Relaxed structures from a DFT study of Ni(CO)4 adsorbed on Al-terminated Ni2Al3(10-11)

They can include metastable forms and reference structures, such as a clean host or a free molecule. Learned potentials proposed many of the starting structures, and made any amorphous part.

A slab (Al60C4Ni31O4), relaxed in rev-vdW-DF2 with the first 50 atoms held:
99
Lattice="11.7163 0 0 -5.5533 10.3166 0 0 0 25" pbc="T T F"
Al 5.361 1.13 6
Al 1.908 3.193 6
Al -1.546 5.256 6
Al 6.716 7.32 6
Al 3.262 9.383 6
Al 2.685 0.572 6.107
Al 8.154 1.882 6.054
Al -0.769 2.635 6.107
Al 4.7 3.946 6.054
Al 7.493 4.698 6.107
Al 1.246 6.009 6.054
Al 4.039 6.762 6.107
Al -2.208 8.072 6.054
Al 0.585 8.825 6.107
Al 6.055 10.136 6.054
Ni 9.837 0.777 7.418
Ni 6.383 2.841 7.418
Ni 2.929 4.904 7.418
Ni -0.524 6.967 7.418
Ni -3.978 9.031 7.418
Ni 7.162 0.221 7.528
Ni 3.708 2.284 7.528
Ni 0.254 4.348 7.528
Ni -3.2 6.411 7.528
Ni 5.063 8.474 7.528
Al 2.598 0.427 8.839
Al -0.856 2.49 8.839
Al 7.407 4.553 8.839
Al 3.953 6.617 8.839
Al 0.499 8.68 8.839
Al 5.391 1.179 8.892
Al 8.184 1.932 8.946
Al 1.937 3.243 8.892
Al 4.73 3.995 8.946
Al -1.517 5.306 8.892
Al 1.276 6.059 8.946
Al 6.746 7.369 8.892
Al -2.178 8.122 8.946
Al 3.292 9.433 8.892
Al 6.085 10.185 8.946
Ni 7.074 0.074 10.257
Ni 3.62 2.138 10.257
Ni 0.166 4.201 10.257
Ni -3.287 6.264 10.257
Ni 4.975 8.328 10.257
Ni 0.945 1.582 10.366
Ni 9.207 3.645 10.366
Ni 5.753 5.708 10.366
Ni 2.299 7.771 10.366
Ni -1.155 9.835 10.366
Al 8.091 1.777 11.61
Al 4.65 3.868 11.641
Al 6.01 10.055 11.641
Al 2.615 0.469 11.714
Al -0.831 2.527 11.731
Al 7.428 4.593 11.731
Al -1.483 5.363 11.741
Al 1.197 5.922 11.662
Al 3.982 6.651 11.714
Al -2.26 7.988 11.662
Al 0.499 8.68 11.717
Al 5.409 1.212 11.756
Al 1.956 3.296 11.777
Al 6.783 7.411 11.777
Al 3.312 9.464 11.756
Ni 9.059 3.397 13.091
Ni 9.88 0.804 13.242
Ni 0.834 1.454 13.201
Ni 6.387 2.891 13.242
Ni 2.986 5.008 13.214
Ni 5.694 5.55 13.201
Ni 2.213 7.601 13.196
Ni -3.913 9.13 13.213
Ni -1.264 9.678 13.196
Ni -0.482 7.039 13.319
Al 7.974 1.58 14.383
Al 4.546 3.761 14.435
Al -1.584 5.194 14.413
Al 5.965 9.913 14.435
Al 2.653 0.599 14.506
Al 5.285 1.144 14.469
Al 1.949 3.188 14.502
Al 7.443 4.544 14.55
Al 1.17 5.875 14.524
Al 4.078 6.746 14.506
Al 6.692 7.354 14.502
Al -2.289 7.941 14.524
Al 0.634 8.906 14.477
Al 3.311 9.322 14.469
Al -0.881 2.518 14.55
C -0.398 4.026 15.713
O 1.027 4.381 15.651
C 8.542 5.684 15.712
O -3.537 7.108 15.65
Ni -1.739 4.935 16.817
C 9.138 3.536 17.475
C -0.964 6.231 17.774
O 8.58 2.609 17.887
O -0.452 7.088 18.355

A slab (Al60C4Ni31O4), relaxed in rev-vdW-DF2 with the first 50 atoms held:
99
Lattice="11.7163 0 0 -5.5533 10.3166 0 0 0 25" pbc="T T F"
Al 5.361 1.13 6
Al 1.908 3.193 6
Al -1.546 5.256 6
Al 6.716 7.32 6
Al 3.262 9.383 6
Al 2.685 0.572 6.107
Al 8.154 1.882 6.054
Al -0.769 2.635 6.107
Al 4.7 3.946 6.054
Al 7.493 4.698 6.107
Al 1.246 6.009 6.054
Al 4.039 6.762 6.107
Al -2.208 8.072 6.054
Al 0.585 8.825 6.107
Al 6.055 10.136 6.054
Ni 9.837 0.777 7.418
Ni 6.383 2.841 7.418
Ni 2.929 4.904 7.418
Ni -0.524 6.967 7.418
Ni -3.978 9.031 7.418
Ni 7.162 0.221 7.528
Ni 3.708 2.284 7.528
Ni 0.254 4.348 7.528
Ni -3.2 6.411 7.528
Ni 5.063 8.474 7.528
Al 2.598 0.427 8.839
Al -0.856 2.49 8.839
Al 7.407 4.553 8.839
Al 3.953 6.617 8.839
Al 0.499 8.68 8.839
Al 5.391 1.179 8.892
Al 8.184 1.932 8.946
Al 1.937 3.243 8.892
Al 4.73 3.995 8.946
Al -1.517 5.306 8.892
Al 1.276 6.059 8.946
Al 6.746 7.369 8.892
Al -2.178 8.122 8.946
Al 3.292 9.433 8.892
Al 6.085 10.185 8.946
Ni 7.074 0.074 10.257
Ni 3.62 2.138 10.257
Ni 0.166 4.201 10.257
Ni -3.287 6.264 10.257
Ni 4.975 8.328 10.257
Ni 0.945 1.582 10.366
Ni 9.207 3.645 10.366
Ni 5.753 5.708 10.366
Ni 2.299 7.771 10.366
Ni -1.155 9.835 10.366
Al 8.103 1.784 11.634
Al -2.268 7.991 11.645
Al 6.005 10.036 11.632
Al 2.617 0.46 11.694
Al -0.833 2.518 11.703
Al 4.637 3.873 11.66
Al 7.433 4.59 11.75
Al -1.479 5.374 11.718
Al 1.185 5.927 11.687
Al 3.966 6.628 11.729
Al 0.511 8.704 11.703
Al 5.414 1.227 11.754
Al 1.946 3.293 11.787
Al 6.776 7.396 11.78
Al 3.313 9.462 11.762
Ni 0.833 1.414 13.12
Ni 9.116 3.411 13.151
Ni 5.685 5.533 13.238
Ni -0.504 7.104 13.223
Ni 2.205 7.603 13.201
Ni -3.917 9.111 13.188
Ni -1.267 9.695 13.169
Ni 9.894 0.813 13.261
Ni 6.404 2.898 13.269
Ni 2.925 4.99 13.307
Al 7.992 1.592 14.417
Al -1.555 5.249 14.374
Al 5.984 9.925 14.433
Al 2.652 0.586 14.465
Al 5.293 1.127 14.467
Al -0.799 2.59 14.479
Al 1.923 3.132 14.502
Al 4.533 3.738 14.459
Al 4.068 6.761 14.517
Al 6.684 7.361 14.502
Al -2.287 7.945 14.501
Al 0.613 8.888 14.474
Al 3.309 9.331 14.472
Al 7.47 4.556 14.582
Al 1.125 5.955 14.61
O -3.544 7.143 15.649
O 0.446 3.327 15.663
C -0.002 4.729 15.712
C 8.593 5.738 15.703
Ni -1.588 5.191 16.796
C 9.721 3.651 17.587
C -1.246 6.706 17.659
O 9.474 2.64 18.09
O -1.09 7.717 18.197

A slab (Al60C4Ni31O4), relaxed in rev-vdW-DF2 with the first 50 atoms held:
99
Lattice="11.7163 0 0 -5.5533 10.3166 0 0 0 25" pbc="T T F"
Al 5.361 1.13 6
Al 1.908 3.193 6
Al -1.546 5.256 6
Al 6.716 7.32 6
Al 3.262 9.383 6
Al 2.685 0.572 6.107
Al 8.154 1.882 6.054
Al -0.769 2.635 6.107
Al 4.7 3.946 6.054
Al 7.493 4.698 6.107
Al 1.246 6.009 6.054
Al 4.039 6.762 6.107
Al -2.208 8.072 6.054
Al 0.585 8.825 6.107
Al 6.055 10.136 6.054
Ni 9.837 0.777 7.418
Ni 6.383 2.841 7.418
Ni 2.929 4.904 7.418
Ni -0.524 6.967 7.418
Ni -3.978 9.031 7.418
Ni 7.162 0.221 7.528
Ni 3.708 2.284 7.528
Ni 0.254 4.348 7.528
Ni -3.2 6.411 7.528
Ni 5.063 8.474 7.528
Al 2.598 0.427 8.839
Al -0.856 2.49 8.839
Al 7.407 4.553 8.839
Al 3.953 6.617 8.839
Al 0.499 8.68 8.839
Al 5.391 1.179 8.892
Al 8.184 1.932 8.946
Al 1.937 3.243 8.892
Al 4.73 3.995 8.946
Al -1.517 5.306 8.892
Al 1.276 6.059 8.946
Al 6.746 7.369 8.892
Al -2.178 8.122 8.946
Al 3.292 9.433 8.892
Al 6.085 10.185 8.946
Ni 7.074 0.074 10.257
Ni 3.62 2.138 10.257
Ni 0.166 4.201 10.257
Ni -3.287 6.264 10.257
Ni 4.975 8.328 10.257
Ni 0.945 1.582 10.366
Ni 9.207 3.645 10.366
Ni 5.753 5.708 10.366
Ni 2.299 7.771 10.366
Ni -1.155 9.835 10.366
Al 4.634 3.86 11.623
Al 1.188 5.932 11.63
Al 6.017 10.037 11.649
Al 2.608 0.434 11.709
Al 5.407 1.222 11.749
Al 8.104 1.806 11.651
Al -0.847 2.513 11.713
Al 7.434 4.595 11.728
Al 3.957 6.65 11.709
Al -2.252 7.972 11.678
Al 0.517 8.701 11.695
Al 3.328 9.482 11.746
Al 1.95 3.279 11.761
Al -1.485 5.343 11.796
Al 6.776 7.401 11.784
Ni 5.625 5.516 13.136
Ni 0.83 1.408 13.178
Ni 6.408 2.899 13.247
Ni 2.937 4.981 13.242
Ni -0.445 7.088 13.21
Ni 2.205 7.594 13.202
Ni -1.235 9.661 13.206
Ni 9.909 0.853 13.265
Ni 9.072 3.47 13.265
Ni -3.924 9.093 13.275
Al 5.333 1.123 14.446
Al 7.972 1.536 14.423
Al 4.507 3.687 14.395
Al 1.047 5.765 14.401
Al 3.35 9.318 14.428
Al 2.709 0.639 14.454
Al -0.746 2.693 14.481
Al 1.861 3.187 14.466
Al 7.4 4.621 14.502
Al -1.574 5.288 14.535
Al 4.056 6.747 14.482
Al 6.683 7.284 14.505
Al 0.669 8.88 14.501
Al 5.962 9.899 14.454
Al -2.256 7.99 14.578
C -2.825 6.394 15.589
O 7.458 6.024 15.705
O 0.476 8.604 16.548
C -0.592 8.191 16.904
Ni -2.173 7.544 17.177
C -3.464 8.73 17.613
O -4.254 9.517 17.905
C -2.313 6.045 18.168
O -2.42 5.028 18.693

A slab (Al60C4Ni31O4), relaxed in rev-vdW-DF2 with the first 50 atoms held:
99
Lattice="11.7163 0 0 -5.5533 10.3166 0 0 0 25" pbc="T T F"
Al 5.361 1.13 6
Al 1.908 3.193 6
Al -1.546 5.256 6
Al 6.716 7.32 6
Al 3.262 9.383 6
Al 2.685 0.572 6.107
Al 8.154 1.882 6.054
Al -0.769 2.635 6.107
Al 4.7 3.946 6.054
Al 7.493 4.698 6.107
Al 1.246 6.009 6.054
Al 4.039 6.762 6.107
Al -2.208 8.072 6.054
Al 0.585 8.825 6.107
Al 6.055 10.136 6.054
Ni 9.837 0.777 7.418
Ni 6.383 2.841 7.418
Ni 2.929 4.904 7.418
Ni -0.524 6.967 7.418
Ni -3.978 9.031 7.418
Ni 7.162 0.221 7.528
Ni 3.708 2.284 7.528
Ni 0.254 4.348 7.528
Ni -3.2 6.411 7.528
Ni 5.063 8.474 7.528
Al 2.598 0.427 8.839
Al -0.856 2.49 8.839
Al 7.407 4.553 8.839
Al 3.953 6.617 8.839
Al 0.499 8.68 8.839
Al 5.391 1.179 8.892
Al 8.184 1.932 8.946
Al 1.937 3.243 8.892
Al 4.73 3.995 8.946
Al -1.517 5.306 8.892
Al 1.276 6.059 8.946
Al 6.746 7.369 8.892
Al -2.178 8.122 8.946
Al 3.292 9.433 8.892
Al 6.085 10.185 8.946
Ni 7.074 0.074 10.257
Ni 3.62 2.138 10.257
Ni 0.166 4.201 10.257
Ni -3.287 6.264 10.257
Ni 4.975 8.328 10.257
Ni 0.945 1.582 10.366
Ni 9.207 3.645 10.366
Ni 5.753 5.708 10.366
Ni 2.299 7.771 10.366
Ni -1.155 9.835 10.366
Al 1.197 5.947 11.631
Al 6.022 10.059 11.646
Al 2.607 0.465 11.73
Al 5.401 1.247 11.723
Al 8.094 1.788 11.68
Al -0.841 2.497 11.702
Al 1.964 3.322 11.721
Al 4.664 3.858 11.669
Al 7.418 4.591 11.72
Al -1.47 5.336 11.727
Al 3.948 6.62 11.709
Al -2.281 7.971 11.676
Al 6.747 7.412 11.782
Al 0.553 8.73 11.758
Al 3.341 9.472 11.776
Ni 6.455 2.905 13.134
Ni 9.114 3.518 13.116
Ni -1.238 9.667 13.073
Ni 5.655 5.565 13.228
Ni -0.501 7.022 13.173
Ni 9.872 0.916 13.344
Ni 0.844 1.379 13.267
Ni 3.013 4.986 13.307
Ni 2.161 7.572 13.291
Ni -3.958 9.088 13.286
Al 5.965 0.801 14.326
Al -0.661 2.853 14.41
Al 1.995 3.141 14.406
Al -1.672 5.33 14.408
Al 0.997 5.61 14.36
Al 4.146 7.024 14.425
Al 2.871 9.613 14.427
Al 5.74 9.708 14.385
Al 2.659 0.534 14.528
Al 4.624 3.778 14.52
Al 6.823 7.242 14.492
Al 7.481 4.647 14.611
Al -2.267 7.938 14.6
Al 8.245 2.029 14.738
Al 0.422 8.533 14.722
C -1.143 10.169 15.134
C 6.076 2.607 15.198
O -1.09 8.834 15.831
O 7.288 3.206 15.877
Ni 4.426 1.719 16.249
C 3.078 2.583 17.035
C 5.374 1.071 17.633
O 2.327 3.089 17.762
O 6.019 0.668 18.494
